DFT results

Ba2 Ge2 Rh1 Ru1 (space group P-4m2, #115)
functional: DFT-PBEsol
cell volume per atom: 25.5 A^3/atom